Calculated properties

PBEsol run on ordered MgSn₀.₅Si₀.₅N₂ (I4̄), +3% biaxial strain in the (100) plane, other dimensions held finished: electron effective mass m* = 0.23 m_0
r2SCAN+rVV10 run on ordered W₀.₅Mo₀.₅SSe (P6̄m2) finished: electron effective mass m* = 0.59 m_0
PBEsol run on HfGe2Si3N8 (Pm), +1.6% biaxial strain in the (100) plane finished: electron effective mass m* = 0.41 m_0
vdW-DF-cx run on hafnium(IV) silicate (C2), at 4 GPa finished: electron effective mass m* = 2.06 m_0
PBEsol run on Y₃GaAlN₅ (Cm) finished: electron effective mass m* = 0.33 m_0
GLLB-SC run on GeBi₂Sb₂Te₇ (P3m1), +1.5% biaxial strain in the (0001) plane finished: electron effective mass m* = 0.13 m_0
PBEsol run on ordered SrZr₀.₅Ti₀.₅O₃ (I4/m), +1.8% shear strain between [100] and [001] finished: electron effective mass m* = 0.72 m_0
SCAN run on Mg6SnZnSe8 (C2/m) finished: electron effective mass m* = 0.30 m_0
rSCAN run on CaPbTi₂O₆ (P4/mmm) finished: electron effective mass m* = 0.66 m_0
optB86b-vdW run on Ca4NSbBr2 (I-4m2), at 3 GPa finished: electron effective mass m* = 0.38 m_0
PBE run on ordered W₀.₇₅Mo₀.₂₅O₃ (P4mm), at 12 GPa (remark: doubtful) finished: electron effective mass m* = 0.22 m_0
PBEsol run on InGa₃Al₂N₆ (P3m1) finished: electron effective mass m* = 0.18 m_0
LDA run on Pb₂SbBr (P3m1) finished: electron effective mass m* = 0.38 m_0
PBE run on Li₂SnCSiO₇ (P2₁/m) finished: electron effective mass m* = 0.62 m_0
PBE+D3(BJ) run on tellurium(IV) fluoride (P2₁2₁2₁), +3% shear strain between [001] and [010] finished: electron effective mass m* = 1.26 m_0
PBEsol run on CdHgZn2Te4 (I-4) finished: electron effective mass m* = 0.04 m_0